First-principles data

Compound, System, Theory, Remark, Core-level Zn 2p binding-energy shift (relative to its element's mean in the defect-free film) [eV]
low-density a-InGaZnO4 (ρ = 5.53 g/cm³), "Zn atom (neighbours O at 1.86, 1.88 and 1.89 Å; nearest metal Ga at 2.94 Å; 3.48 Å from the defect) at interstitial H (charge +1; as a hydroxyl; nearest metals Ga at 2.4 Å, In at 2.7 Å, Ga at 2.8 Å, Zn at 2.9 Å and In at 3.5 Å)", r²SCAN ΔSCF, "not checked against measurements; a learned potential made the glass; without the cell's charged background, about 0.2 eV higher per unit of positive charge", 0.46